Within DD-RSH-CAM with spin-orbit coupling, stannite Cu2ZnSiTe4 [I-42m] is found to have a calculated difference between the lowest direct and fundamental band gaps (E<sub>dir</sub> − E<sub>g</sub>) in DD-RSH-CAM of 0.11 eV.
Cu3 O4 Si1 [I-42m, tetragonal] was studied in r2SCAN+U, where its largest atomic magnetic moment equals 0.55 μB, its magnetization equals 0.00 T and its energy by which FM order is favored over the best competing order equals -4 meV per magnetic atom.
Within r2SCAN+rVV10, V2Mo2O11 [R-3m] is found to have an E<sub>form</sub> of -2.17 eV per atom.
O6 Pd1 V2 [P-1, triclinic] (temperature: 300) was studied in Boltzmann equation in r2SCAN+U, where its directionally averaged κ<sub>L</sub> at 300 K (BTE, r2SCAN+U) equals 7.98 W/m-K, its r2SCAN+U phonon thermal conductivity at 300 K in the direction of poorest heat conduction equals 5.08 W/m-K, its κ<sub>L</sub>,max/κ<sub>L</sub>,min (r2SCAN+U, 300 K) equals 2.09, its mean relative phonon linewidth at 300 K (r2SCAN+U) equals 1.9 % and its coherence fraction κ<sub>C</sub>/κ<sub>L</sub> at 300 K (r2SCAN+U, BTE) equals 4.46 %.
Within r²SCAN, Li2CdSnS4 [I-4] is found to have a D<sub>calc</sub> of 3.39 g cm⁻³, a formation energy with respect to competing phases of 5 meV/atom and an atomization energy per atom of 3.42 eV per atom.
Within GGA-PBEsol, rock-salt zirconium(IV) carbide is found to have a bulk resistivity at room temperature of 16.1 micro-ohm cm. In experiments on it, the resistivity is 70 μΩ cm (298 K).
Ag1 In1 Te4 Zn2 [I-42m, tetragonal] was studied in G0W0 from r2SCAN, where its electron energy at the onset of rapid impact ionization from G0W0 equals 5.91 eV, its calculated E<sub>g</sub> (G0W0, as used in the ionization rates) equals 1.65 eV, its onset energy of fast impact ionization for holes (G0W0) equals 4.8 eV and its electron lifetime τ(E<sub>c</sub> + 15 eV) from G_0W_0 equals 0.56 fs.
Within Boltzmann equation in PET-MAD, on a structure that the potential relaxed and DFT didn't, Al11O15N [P1] (temperature: 300) is found to have an average κ<sub>L</sub> at 300 K (MLIP, BTE) of 24.78 W/m-K, a MLIP-BTE lattice thermal conductivity κ<sub>L</sub> in the best-conducting direction at 300 K of 26.64 W/m-K, a lattice thermal conductivity along the least conductive direction at 300 K (BTE, machine-learned potential) of 21.44 W/m-K, a κ<sub>L</sub>,max/κ<sub>L</sub>,min at 300 K (MLIP, BTE) of 1.24, a directionally averaged lattice thermal conductivity κ<sub>L</sub> of the isotopically pure crystal at 300 K from the phonon BTE with an ML potential of 24.79 W/m-K and a phonon ⟨Γ/ω⟩ at 300 K (MLIP, BTE) of 0.78 %.